{"compound": "ReNb4", "space_group": "I4/m", "method": "r2SCAN", "bulk modulus [GPa]": 207}